First-principles data

Within r2SCAN molecular dynamics, the recoil ejection of HfF from the surface of initially bare amorphous HfO2, with O replaced by 2 F at 7.5 per nm² (kick along the outward normal to the group HfF as a whole, which has 6 Hf-F bonds to the surface and whose Hf lies 1.82 Å below the highest atom, 1.19 nm² cell at 0 K, one trajectory after a recoil of 8.571 eV) (remark: may be off, as the trajectory didn't conserve energy well; a learned potential made the glass) is found to have an angle of its flight from the normal (as the HfF4 comes clear) of 24 degrees, a kinetic energy of its lateral motion (as the HfF4 comes clear) of 0.07 eV, a kinetic energy of its rotation and vibration (as the HfF4 comes clear) of 0.77 eV, a kinetic energy of the slab (as the HfF4 comes clear) of 1.36 eV and a largest displacement in the slab (as the HfF4 comes clear) of 3.59 Å.
The recoil ejection of Zn from the surface of rearranged form of amorphous InGaZnO4 with OH, then modified (added HF: 3.4 per nm²) (kick along the outward normal to the Zn atom, which has 3 Zn-O and 1 Zn-F bonds to the surface and lies 1.29 Å below the highest atom, 1.16 nm² cell at 0 K, one trajectory after a recoil of 10.38 eV) was studied in r2SCAN molecular dynamics (remark: may be off, as the trajectory didn't conserve energy well; a learned potential made the glass), where its angle of its flight from the normal (as the ZnF(OH) comes clear) equals 14 degrees, its kinetic energy of its lateral motion (as the ZnF(OH) comes clear) equals 0.04 eV, its kinetic energy of its rotation and vibration (as the ZnF(OH) comes clear) equals 1.77 eV, its kinetic energy of the slab (as the ZnF(OH) comes clear) equals 1.57 eV and its largest displacement in the slab (as the ZnF(OH) comes clear) equals 1.55 Å.